Relaxed structures from a DFT study of these cases:
- a Se vacancy with added Cl near the interface of amorphous HfO2 on monolayer WSe2
- a Se vacancy near the interface of amorphous HfO2 on monolayer WSe2

They can include metastable forms and reference structures, such as a clean host or a free molecule. Learned potentials proposed many of the starting structures, and made any amorphous part.

A periodic cell (ClH8Hf50O104Se31W16, charge -1), relaxed in r2SCAN+rVV10:
210
Lattice="13.1978 0 0 0 11.4296 0 0 0 20.1295" pbc="T T T"
Se 7.007 3.417 1.324
Se 8.618 0.573 1.538
Se 10.279 3.42 1.55
Se 6.968 9.21 1.536
Se 1.939 0.537 1.588
Se 11.905 0.568 1.576
Se 5.244 0.668 1.617
Se 0.342 3.425 1.552
Se 3.612 3.361 1.592
Se 1.992 6.281 1.591
Se 5.279 6.287 1.554
Se 8.557 6.313 1.563
Se 11.91 6.279 1.561
Se 0.338 9.128 1.588
Se 3.592 9.171 1.563
Se 10.275 9.164 1.556
W 8.536 2.521 3.175
W 11.911 2.469 3.238
W 5.512 2.68 3.19
W 6.928 5.142 3.176
W 0.331 5.318 3.239
W 3.634 5.302 3.212
W 10.253 5.336 3.195
W 11.886 8.175 3.24
W 5.291 8.274 3.184
W 8.599 8.268 3.208
W 3.572 11.004 3.235
W 6.959 11.087 3.193
W 10.26 11.057 3.237
W 1.919 2.416 3.251
W 2.008 8.192 3.259
W 0.324 11.026 3.272
Cl 5.3 0.654 4.78
Se 3.656 3.378 4.842
Se 5.326 6.296 4.792
Se 8.547 6.284 4.804
Se 1.972 0.541 4.936
Se 8.588 0.607 4.869
Se 11.876 0.58 4.927
Se 0.324 3.436 4.928
Se 10.224 3.438 4.855
Se 1.996 6.259 4.884
Se 11.868 6.269 4.904
Se 0.332 9.111 4.926
Se 3.668 9.134 4.93
Se 6.935 9.193 4.866
Se 10.243 9.15 4.911
Se 7.067 3.399 5.026
H 2.923 5.85 7.037
H 5.858 6.674 7.014
O 5.393 3.475 7.287
H 8.5 7.084 7.286
H 0.389 0.395 7.518
O 3.542 6.146 7.721
O 0.144 10.903 7.712
O 0.973 2.119 7.773
O 11.009 2.532 7.834
O 6.153 6.346 7.88
O 8.42 7.752 7.984
Hf 5.994 1.793 8.11
O 2.84 9.431 8.196
O 4.057 1.005 8.265
O 7.998 1.402 8.478
O 13.123 5.082 8.506
Hf 12.721 3.204 8.618
O 1.058 7.717 8.552
Hf 4.994 4.765 8.727
O 11.955 8.684 8.914
O 6.057 11.189 8.932
O 10.704 6.428 9.037
Hf 2.426 1.929 9.079
Hf 3.004 7.569 9.121
Hf 0.672 9.7 9.108
O 3.185 3.837 9.161
Hf 10.028 8.293 9.298
O 5.032 8.572 9.335
Hf 4.103 10.524 9.279
Hf 9.954 2.051 9.358
Hf 6.849 7.511 9.465
O 8.794 3.778 9.612
Hf 12.757 6.734 9.567
O 5.837 2.947 9.716
O 9.891 11.24 9.719
O 2.12 0.006 9.792
O 8.127 9.226 9.846
Hf 7.83 11.257 9.883
O 0.862 2.95 10.24
O 6.498 5.521 10.179
O 4.083 6.094 10.223
O 11.774 1.362 10.283
O 11.321 3.67 10.332
Hf 9.943 5.217 10.602
O 1.641 6.279 10.618
O 2.266 9.078 10.629
O 8.804 7.055 10.717
O 13.075 10.611 10.928
Hf 7.332 3.347 11.03
Hf 2.368 4.403 11.005
O 8.401 1.474 11.106
O 3.196 2.121 11.12
O 13.13 8.06 11.205
O 10.501 9.003 11.214
O 11.592 6.095 11.405
O 4.297 10.794 11.35
Hf 11.18 11.129 11.35
O 6.4 7.871 11.577
O 7.073 10.523 11.686
Hf 12.653 2.674 11.813
Hf 1.722 11.032 11.828
Hf 5.246 6.093 11.897
O 8.88 4.371 12.127
Hf 1.729 7.778 12.141
Hf 8.455 8.764 12.064
O 6.296 1.93 12.295
Hf 4.396 1.312 12.433
O 0.887 4.264 12.39
O 3.779 4.699 12.386
O 6.359 4.47 12.512
O 3.829 7.835 12.461
Hf 5.286 9.391 12.604
O 0.774 1.272 12.661
O 11.268 1.263 12.745
Hf 11.704 7.684 12.664
O 9.377 10.687 12.877
Hf 7.647 0.542 13.129
O 1.369 9.535 13.165
O 11.796 3.735 13.349
O 2.962 0.185 13.366
O 9.744 8.063 13.497
O 0.447 7.132 13.616
O 5.613 11.316 13.627
O 7.153 8.951 13.705
O 11.908 9.556 13.67
O 8.56 2.273 13.796
Hf 7.854 4.248 13.94
O 3.696 2.499 13.994
Hf 0.05 5.077 14.14
O 7.984 6.248 14.102
O 5.234 6.325 14.063
O 11.452 6.219 14.157
Hf 10.539 2.427 14.252
Hf 4.274 4.381 14.441
Hf 1.881 1.55 14.475
O 2.669 5.622 14.584
O 4.802 9.02 14.63
O 0.703 3.152 14.839
Hf 10.224 10.065 14.79
O 6.235 3.895 15.071
O 9.614 4.28 15.136
Hf 6.647 7.555 15.101
Hf 0.336 9.419 15.063
O 7.718 11.361 15.111
Hf 9.761 6.514 15.16
O 10.233 0.678 15.291
Hf 3.5 7.31 15.263
O 1.219 11.261 15.448
Hf 5.635 10.75 15.569
O 2.067 8.619 15.774
O 10.158 8.373 15.935
O 11.93 10.33 16.032
O 11.515 2.618 16.096
O 13.165 5.208 16.159
O 5.196 7.111 16.411
O 2.291 2.098 16.485
O 4.221 3.999 16.535
O 7.959 6.845 16.451
O 6.075 1.148 16.638
O 6.688 9.355 16.59
O 12.895 8.035 16.813
O 4.015 11.089 16.81
Hf 8.31 0.798 16.938
O 8.133 2.88 16.856
Hf 0.252 3.237 16.902
Hf 11.406 0.6 17.137
Hf 6.198 3.412 17.072
O 10.24 5.856 17.079
O 2.949 6.594 17.074
O 9.615 10.624 17.145
Hf 10.101 3.749 17.258
Hf 1.952 0.164 17.415
O 0.089 1.208 17.604
Hf 1.686 8.026 17.83
Hf 10.809 8.926 17.793
Hf 12.379 6.138 17.908
O 9.969 1.706 17.986
O 6.45 5.153 18.042
Hf 3.216 3.136 18.108
O 11.909 4.111 18.166
Hf 4.736 6.492 18.24
Hf 8.163 6.447 18.346
O 1.387 9.968 18.311
Hf 5.087 0.519 18.435
O 1.421 3.796 18.371
O 7.316 0.069 18.535
O 8.876 8.386 18.592
Hf 7.091 9.446 18.557
O 5.233 2.593 18.65
O 11.723 10.572 18.704
O 3.118 1.141 18.793
O 9.022 4.595 18.904
O 0.809 6.639 18.878
O 11.288 7.436 18.93
O 6.461 7.513 18.902
O 3.614 8.119 18.884
H 12.653 10.458 18.971
O 3.636 4.983 19.142
H 4.119 8.948 19.123
O 5.262 10.095 19.139
H 2.722 5.298 19.287
H 8.53 4.019 19.51

A periodic cell (ClH8Hf50O104Se31W16, charge -1), relaxed in r2SCAN+rVV10:
210
Lattice="13.1978 0 0 0 11.4296 0 0 0 20.1295" pbc="T T T"
Se 5.356 0.573 1.324
Se 8.699 0.522 1.447
Se 6.998 3.4 1.432
Se 2.064 0.511 1.532
Se 12.009 0.548 1.532
Se 0.431 3.397 1.524
Se 3.71 3.375 1.499
Se 10.368 3.392 1.485
Se 12.005 6.247 1.532
Se 5.328 6.266 1.487
Se 8.686 6.287 1.469
Se 0.431 9.112 1.546
Se 10.372 9.124 1.508
Se 3.674 9.18 1.529
Se 7.064 9.172 1.468
Se 2.069 6.268 1.556
W 5.372 2.345 3.059
W 8.666 2.438 3.095
W 7.018 5.312 3.107
W 5.374 8.218 3.107
W 8.697 8.186 3.138
W 3.837 11.108 3.111
W 6.937 11.113 3.054
W 2.091 2.42 3.181
W 11.98 2.445 3.194
W 0.429 5.292 3.205
W 3.724 5.282 3.174
W 10.324 5.3 3.15
W 2.081 8.181 3.214
W 11.983 8.154 3.2
W 0.434 11.009 3.225
W 10.34 11.023 3.166
Se 6.994 3.344 4.73
Se 7.01 9.207 4.745
Se 2.18 0.529 4.848
Se 8.609 0.552 4.761
Se 3.791 3.304 4.806
Se 10.278 3.392 4.81
Se 5.387 6.292 4.76
Se 8.649 6.26 4.79
Se 10.313 9.124 4.846
Se 3.795 9.21 4.812
Se 11.963 0.551 4.872
Se 0.44 3.385 4.862
Se 2.088 6.245 4.852
Se 11.954 6.237 4.86
Se 0.431 9.106 4.893
Cl 5.651 0.404 6.082
H 5.776 6.715 7.054
H 2.813 5.774 7.154
O 5.465 3.49 7.299
H 8.471 7.077 7.328
H 0.358 0.389 7.528
O 3.511 6.142 7.713
O 0.121 10.891 7.703
O 0.914 2.125 7.794
O 10.962 2.538 7.849
O 6.104 6.368 7.896
O 8.387 7.767 8
Hf 5.951 1.726 8.089
O 2.802 9.436 8.203
O 3.993 1.036 8.429
O 7.967 1.39 8.524
O 13.072 5.092 8.489
Hf 12.669 3.215 8.642
O 1.026 7.718 8.562
Hf 4.989 4.736 8.745
O 11.921 8.683 8.929
O 10.663 6.433 9.047
Hf 2.355 1.944 9.13
Hf 2.98 7.571 9.12
Hf 0.641 9.701 9.121
O 5.986 11.229 9.147
O 3.143 3.844 9.162
Hf 9.994 8.3 9.327
O 4.986 8.572 9.35
Hf 4.036 10.545 9.322
Hf 9.917 2.049 9.382
Hf 6.804 7.535 9.48
O 8.758 3.776 9.626
Hf 12.721 6.736 9.575
O 9.879 11.245 9.745
O 2.044 0.003 9.821
O 5.774 3.005 9.764
O 8.098 9.236 9.871
Hf 7.803 11.269 9.931
O 6.476 5.566 10.192
O 4.035 6.083 10.246
O 11.751 1.377 10.306
O 0.813 2.99 10.262
O 11.284 3.682 10.352
Hf 9.898 5.221 10.614
O 1.594 6.28 10.625
O 2.241 9.073 10.636
O 8.78 7.066 10.748
Hf 7.276 3.335 11.028
Hf 2.353 4.418 11.017
O 13.039 10.605 10.951
O 8.378 1.475 11.151
O 3.126 2.14 11.167
O 13.098 8.063 11.217
O 10.475 9.007 11.24
O 11.555 6.102 11.415
O 4.22 10.789 11.399
Hf 11.153 11.135 11.371
O 6.362 7.886 11.595
O 7.049 10.517 11.733
Hf 12.621 2.691 11.834
Hf 5.22 6.098 11.899
Hf 1.685 11.037 11.853
O 8.858 4.366 12.141
Hf 1.698 7.775 12.143
Hf 8.425 8.768 12.086
O 6.266 1.933 12.329
Hf 4.361 1.319 12.442
O 0.867 4.279 12.415
O 3.759 4.698 12.402
O 6.334 4.478 12.519
O 3.792 7.832 12.487
Hf 5.25 9.396 12.619
O 0.736 1.278 12.681
Hf 11.675 7.686 12.674
O 11.24 1.271 12.768
O 9.357 10.692 12.899
Hf 7.622 0.549 13.149
O 1.344 9.534 13.181
O 2.928 0.197 13.391
O 11.773 3.74 13.38
O 9.72 8.074 13.525
O 0.424 7.144 13.636
O 5.583 11.323 13.646
O 7.124 8.951 13.726
O 11.883 9.561 13.683
O 8.54 2.272 13.834
Hf 7.839 4.249 13.932
O 3.673 2.501 14.012
O 7.974 6.249 14.096
O 5.213 6.326 14.068
Hf 0.033 5.082 14.159
O 11.432 6.223 14.174
Hf 10.518 2.423 14.273
Hf 4.259 4.383 14.439
Hf 1.854 1.558 14.483
O 2.647 5.616 14.594
O 4.768 9.021 14.638
Hf 10.2 10.053 14.801
O 0.681 3.162 14.864
O 6.22 3.893 15.073
Hf 6.627 7.544 15.096
Hf 0.316 9.419 15.063
O 7.705 11.346 15.127
O 9.595 4.284 15.161
Hf 9.739 6.508 15.173
O 10.205 0.671 15.325
Hf 3.474 7.31 15.256
O 1.19 11.261 15.455
Hf 5.621 10.735 15.569
O 2.036 8.613 15.791
O 10.141 8.363 15.953
O 11.909 10.318 16.049
O 11.497 2.609 16.118
O 13.138 5.209 16.186
O 7.933 6.823 16.444
O 5.17 7.114 16.407
O 2.273 2.091 16.494
O 4.207 3.999 16.54
O 6.062 1.141 16.64
O 6.689 9.327 16.567
O 3.995 11.079 16.801
Hf 8.306 0.784 16.941
O 8.123 2.864 16.873
Hf 0.231 3.231 16.919
O 12.861 8.027 16.854
Hf 6.185 3.394 17.062
O 10.194 5.853 17.123
O 2.929 6.588 17.071
Hf 11.394 0.587 17.158
O 9.601 10.606 17.186
Hf 10.085 3.735 17.272
Hf 1.945 0.15 17.41
O 0.077 1.199 17.617
Hf 1.675 8.014 17.84
Hf 10.82 8.91 17.799
Hf 12.366 6.128 17.939
O 9.958 1.695 18.011
O 6.44 5.129 18.046
Hf 3.205 3.121 18.098
O 11.888 4.104 18.191
Hf 4.729 6.473 18.222
Hf 8.166 6.418 18.329
O 1.382 9.96 18.326
Hf 5.084 0.5 18.426
O 1.41 3.777 18.39
O 7.3 0.048 18.533
Hf 7.101 9.418 18.523
O 8.877 8.349 18.592
O 5.22 2.584 18.651
O 11.735 10.555 18.719
O 3.113 1.128 18.788
O 8.989 4.55 18.928
O 0.809 6.618 18.895
O 6.458 7.491 18.887
O 3.602 8.087 18.905
H 12.677 10.437 18.941
O 11.286 7.43 18.967
O 3.604 4.983 19.133
H 4.128 8.921 19.094
O 5.255 10.047 19.079
H 2.68 5.3 19.215
H 8.449 3.956 19.468

A periodic cell (ClH8Hf50O104Se31W16, net moment 1 μB), relaxed in r2SCAN+rVV10:
210
Lattice="13.1978 0 0 0 11.4296 0 0 0 20.1295" pbc="T T T"
Se 8.597 6.381 1.547
Se 1.928 0.628 1.558
Se 5.268 0.648 1.622
Se 8.588 0.618 1.581
Se 11.887 0.633 1.584
Se 3.64 3.445 1.62
Se 0.341 3.478 1.585
Se 6.911 3.474 1.565
Se 10.265 3.476 1.56
Se 1.977 6.331 1.597
Se 11.908 6.337 1.575
Se 5.249 6.352 1.569
Se 0.33 9.194 1.584
Se 3.589 9.198 1.556
Se 10.256 9.219 1.58
Se 6.965 9.266 1.591
W 8.601 2.54 3.218
W 3.618 5.375 3.25
W 6.944 5.409 3.196
W 10.247 5.391 3.215
W 11.886 8.239 3.248
W 5.274 8.297 3.205
W 8.602 8.279 3.239
W 3.575 11.082 3.165
W 1.98 2.509 3.266
W 5.299 2.535 3.291
W 11.886 2.529 3.255
W 0.327 5.382 3.255
W 1.986 8.247 3.252
W 0.326 11.102 3.262
W 10.254 11.115 3.258
W 6.939 11.155 3.278
Se 5.287 6.373 4.835
Se 2.014 0.602 4.921
Se 11.894 0.636 4.937
Se 8.622 0.659 4.917
Se 0.328 3.484 4.925
Se 3.613 3.476 4.928
Se 6.991 3.533 4.87
Se 10.23 3.502 4.898
Se 1.969 6.344 4.91
Se 8.591 6.349 4.863
Se 11.872 6.334 4.919
Se 0.335 9.19 4.923
Se 3.651 9.238 4.902
Se 6.929 9.217 4.901
Se 10.246 9.205 4.926
Cl 5.488 0.77 5.108
H 5.805 6.702 7.048
H 2.819 5.715 7.187
O 5.453 3.455 7.257
H 8.506 7.031 7.316
H 0.395 0.374 7.518
O 3.543 6.108 7.695
O 0.152 10.878 7.695
O 0.972 2.104 7.757
O 11.009 2.511 7.819
O 6.138 6.335 7.881
O 8.42 7.725 7.985
Hf 5.992 1.747 8.079
O 2.846 9.402 8.179
O 4.051 0.982 8.252
O 7.997 1.373 8.449
O 13.127 5.061 8.48
O 1.065 7.691 8.539
Hf 12.718 3.184 8.613
Hf 5.011 4.726 8.719
O 11.96 8.659 8.901
O 6.054 11.158 8.921
O 10.706 6.406 9.024
Hf 2.423 1.908 9.069
O 3.189 3.816 9.133
Hf 3.013 7.543 9.114
Hf 0.674 9.673 9.099
Hf 9.952 2.029 9.348
Hf 10.032 8.273 9.298
O 5.03 8.546 9.329
Hf 4.099 10.5 9.267
Hf 6.852 7.49 9.47
O 8.797 3.757 9.594
Hf 12.76 6.71 9.554
O 5.833 2.915 9.693
O 9.893 11.219 9.709
O 8.13 9.205 9.839
O 2.119 11.414 9.781
Hf 7.831 11.236 9.869
O 0.863 2.931 10.228
O 6.513 5.488 10.169
O 4.098 6.063 10.209
O 11.773 1.346 10.275
O 11.325 3.654 10.319
Hf 9.944 5.196 10.591
O 1.654 6.257 10.601
O 2.272 9.055 10.613
O 8.81 7.036 10.715
O 13.077 10.59 10.917
Hf 7.323 3.334 11.009
Hf 2.375 4.377 10.994
O 8.399 1.458 11.084
O 3.198 2.115 11.107
O 13.136 8.037 11.19
O 10.507 8.984 11.209
O 4.295 10.778 11.338
Hf 11.182 11.111 11.342
O 11.593 6.078 11.394
O 6.404 7.849 11.57
O 7.077 10.505 11.673
Hf 12.654 2.657 11.805
Hf 1.722 11.013 11.818
Hf 5.248 6.072 11.887
O 8.879 4.347 12.112
Hf 1.733 7.755 12.127
Hf 8.461 8.75 12.059
O 6.301 1.916 12.283
Hf 4.399 1.298 12.416
O 0.892 4.247 12.38
O 3.777 4.684 12.379
O 3.833 7.814 12.444
O 6.356 4.451 12.505
Hf 5.285 9.375 12.587
O 11.273 1.245 12.741
O 0.777 1.255 12.651
Hf 11.709 7.665 12.653
O 9.382 10.671 12.868
Hf 7.651 0.527 13.113
O 1.376 9.514 13.156
O 11.799 3.717 13.342
O 2.965 0.172 13.352
O 9.749 8.052 13.496
O 0.453 7.11 13.603
O 5.616 11.302 13.607
O 7.154 8.94 13.694
O 11.915 9.539 13.661
O 8.568 2.254 13.79
Hf 7.861 4.229 13.923
O 3.702 2.483 13.983
Hf 0.053 5.058 14.132
O 7.99 6.231 14.086
O 5.235 6.309 14.052
Hf 10.545 2.408 14.247
O 11.455 6.203 14.151
Hf 4.282 4.365 14.427
Hf 1.886 1.537 14.461
O 2.675 5.602 14.583
O 4.802 9.004 14.614
O 0.705 3.137 14.837
Hf 10.234 10.044 14.779
Hf 0.344 9.411 15.049
O 6.244 3.881 15.062
O 9.618 4.266 15.133
Hf 6.644 7.537 15.075
O 7.718 11.343 15.099
Hf 9.762 6.499 15.15
O 10.229 0.662 15.295
Hf 3.499 7.293 15.254
O 1.229 11.247 15.44
Hf 5.639 10.735 15.545
O 2.063 8.598 15.774
O 10.169 8.356 15.931
O 11.938 10.317 16.024
O 11.518 2.603 16.097
O 13.162 5.195 16.156
O 7.955 6.846 16.432
O 5.198 7.102 16.398
O 2.301 2.084 16.476
O 4.231 3.994 16.528
O 6.08 1.142 16.618
O 6.682 9.343 16.581
O 12.892 8.021 16.826
O 4.024 11.072 16.798
Hf 8.321 0.781 16.919
O 8.142 2.866 16.86
Hf 0.254 3.226 16.898
Hf 11.411 0.584 17.136
Hf 6.206 3.395 17.058
O 10.213 5.844 17.09
O 2.952 6.58 17.073
O 9.623 10.606 17.152
Hf 10.105 3.731 17.255
Hf 1.956 0.151 17.406
O 0.097 1.193 17.599
Hf 1.689 8.011 17.827
Hf 10.818 8.912 17.787
Hf 12.381 6.13 17.905
O 9.976 1.69 17.988
O 6.461 5.138 18.036
Hf 3.224 3.119 18.084
O 11.91 4.104 18.166
Hf 4.745 6.473 18.22
Hf 8.176 6.434 18.314
O 1.399 9.956 18.314
Hf 5.096 0.504 18.403
O 1.43 3.774 18.372
O 7.321 0.054 18.517
Hf 7.093 9.43 18.533
O 5.244 2.578 18.648
O 8.877 8.373 18.593
O 11.742 10.553 18.704
O 3.131 1.129 18.784
O 9.015 4.577 18.922
O 0.811 6.623 18.882
O 11.283 7.419 18.936
O 6.466 7.497 18.902
O 3.624 8.096 18.892
H 12.682 10.432 18.935
O 3.639 4.97 19.147
H 4.126 8.926 19.126
H 2.717 5.286 19.245
O 5.275 10.097 19.158
H 8.487 3.983 19.472

A periodic cell (ClH8Hf50O104Se31W16, net moment 1 μB), relaxed in r2SCAN+rVV10:
210
Lattice="13.1978 0 0 0 11.4296 0 0 0 20.1295" pbc="T T T"
Se 8.72 0.666 1.465
Se 6.956 3.495 1.535
Se 10.333 3.501 1.538
Se 8.654 6.373 1.514
Se 7.027 9.211 1.486
Se 10.332 9.234 1.548
Se 2.04 0.637 1.627
Se 5.333 0.668 1.605
Se 11.982 0.658 1.572
Se 0.407 3.505 1.58
Se 3.676 3.476 1.611
Se 2.031 6.387 1.598
Se 5.293 6.373 1.553
Se 11.972 6.361 1.562
Se 0.403 9.232 1.589
Se 3.646 9.295 1.611
W 7.087 11.118 3.084
W 8.65 2.553 3.172
W 11.947 2.555 3.241
W 0.383 5.413 3.248
W 3.666 5.41 3.239
W 6.994 5.419 3.174
W 10.304 5.412 3.194
W 5.34 8.323 3.184
W 8.654 8.282 3.18
W 11.95 8.262 3.234
W 10.308 11.147 3.208
W 2.031 2.546 3.281
W 5.334 2.568 3.267
W 2.04 8.291 3.273
W 0.385 11.125 3.282
W 3.691 11.158 3.299
Se 8.618 0.663 4.848
Se 7.041 3.53 4.845
Se 5.351 6.4 4.816
Se 8.639 6.375 4.834
Se 7 9.28 4.83
Se 11.915 0.661 4.921
Se 0.369 3.52 4.928
Se 3.67 3.531 4.923
Se 10.269 3.516 4.867
Se 2.02 6.37 4.907
Se 11.918 6.36 4.906
Se 0.375 9.212 4.939
Se 3.723 9.228 4.926
Se 10.283 9.232 4.875
Se 2.019 0.648 4.961
Cl 5.207 0.792 5.043
H 5.802 6.695 7.043
H 2.792 5.686 7.222
O 5.465 3.446 7.269
H 8.49 7.035 7.311
H 0.369 0.37 7.535
O 3.527 6.096 7.699
O 0.133 10.87 7.702
O 0.948 2.094 7.764
O 10.987 2.508 7.823
O 6.119 6.333 7.884
O 8.404 7.721 7.989
Hf 5.964 1.748 8.124
O 2.83 9.393 8.182
O 4.03 0.974 8.277
O 7.969 1.367 8.462
O 13.111 5.055 8.482
O 1.048 7.684 8.543
Hf 12.697 3.18 8.618
Hf 4.995 4.726 8.722
O 11.943 8.65 8.907
O 6.034 11.144 8.935
O 10.689 6.397 9.029
Hf 2.397 1.899 9.08
O 3.173 3.805 9.13
Hf 2.995 7.534 9.121
Hf 0.655 9.665 9.107
Hf 10.016 8.264 9.303
O 5.009 8.532 9.341
Hf 4.078 10.489 9.28
Hf 9.935 2.023 9.353
Hf 6.836 7.485 9.474
O 8.778 3.75 9.603
Hf 12.744 6.702 9.559
O 5.803 2.914 9.721
O 9.875 11.214 9.712
O 8.114 9.197 9.846
O 2.096 11.404 9.79
Hf 7.814 11.226 9.877
O 0.845 2.929 10.232
O 6.492 5.487 10.171
O 4.072 6.043 10.219
O 11.756 1.34 10.276
O 11.308 3.648 10.323
Hf 9.928 5.19 10.598
O 1.634 6.251 10.604
O 2.258 9.045 10.616
O 8.794 7.028 10.72
O 13.058 10.582 10.925
Hf 7.313 3.324 11.024
Hf 2.364 4.372 10.997
O 8.383 1.449 11.093
O 3.178 2.111 11.115
O 13.121 8.032 11.194
O 10.491 8.978 11.213
O 4.275 10.771 11.348
Hf 11.164 11.106 11.345
O 11.578 6.072 11.398
O 6.389 7.842 11.576
O 7.059 10.498 11.68
Hf 12.639 2.652 11.81
Hf 1.704 11.006 11.827
Hf 5.231 6.066 11.894
O 8.864 4.339 12.12
Hf 1.717 7.747 12.133
Hf 8.444 8.741 12.065
O 6.284 1.909 12.293
Hf 4.381 1.293 12.425
O 0.879 4.243 12.383
O 3.762 4.677 12.389
O 3.818 7.806 12.447
O 6.343 4.446 12.51
Hf 5.269 9.368 12.593
O 0.759 1.249 12.656
O 11.256 1.24 12.741
Hf 11.694 7.66 12.658
O 9.365 10.664 12.872
Hf 7.634 0.519 13.121
O 1.362 9.505 13.162
O 11.784 3.711 13.345
O 2.947 0.167 13.36
O 9.734 8.046 13.5
O 0.437 7.105 13.609
O 5.598 11.294 13.614
O 7.138 8.934 13.7
O 11.901 9.532 13.666
O 8.55 2.249 13.794
Hf 7.844 4.224 13.933
O 3.685 2.477 13.99
Hf 0.038 5.052 14.135
O 7.975 6.226 14.088
O 5.219 6.303 14.058
Hf 10.528 2.401 14.249
O 11.44 6.197 14.153
Hf 4.262 4.361 14.435
Hf 1.869 1.531 14.467
O 2.658 5.601 14.591
O 4.784 8.998 14.618
O 0.689 3.132 14.84
Hf 10.219 10.036 14.783
O 6.226 3.877 15.068
O 9.603 4.26 15.137
Hf 6.629 7.532 15.082
Hf 0.328 9.401 15.058
O 7.702 11.339 15.105
Hf 9.747 6.492 15.154
O 10.218 0.653 15.294
Hf 3.483 7.292 15.262
O 1.208 11.241 15.443
Hf 5.623 10.727 15.552
O 2.05 8.599 15.786
O 10.154 8.348 15.936
O 11.921 10.305 16.032
O 11.502 2.596 16.098
O 13.147 5.189 16.159
O 7.94 6.831 16.433
O 5.181 7.098 16.405
O 2.283 2.077 16.48
O 4.212 3.987 16.533
O 6.061 1.133 16.624
O 6.67 9.336 16.581
O 12.881 8.013 16.831
O 4.005 11.064 16.802
Hf 8.302 0.774 16.927
O 8.123 2.858 16.86
Hf 0.237 3.218 16.9
Hf 11.395 0.577 17.137
Hf 6.188 3.388 17.064
O 10.2 5.837 17.094
O 2.939 6.583 17.083
O 9.604 10.6 17.156
Hf 10.089 3.723 17.257
Hf 1.94 0.143 17.408
O 0.08 1.187 17.601
Hf 1.674 8.007 17.841
Hf 10.803 8.906 17.791
Hf 12.368 6.122 17.909
O 9.959 1.684 17.988
O 6.442 5.128 18.043
Hf 3.206 3.112 18.089
O 11.894 4.095 18.169
Hf 4.73 6.47 18.229
Hf 8.163 6.424 18.317
O 1.381 9.952 18.323
Hf 5.077 0.495 18.41
O 1.413 3.769 18.374
O 7.303 0.051 18.524
Hf 7.084 9.424 18.54
O 8.867 8.362 18.589
O 5.225 2.571 18.653
O 11.727 10.549 18.707
O 3.11 1.122 18.786
O 8.997 4.562 18.919
O 0.797 6.613 18.889
O 11.272 7.412 18.939
O 6.453 7.49 18.89
O 3.6 8.079 18.936
H 12.668 10.429 18.935
O 3.618 4.966 19.148
H 2.697 5.284 19.239
H 4.106 8.912 19.151
O 5.259 10.085 19.153
H 8.467 3.97 19.471
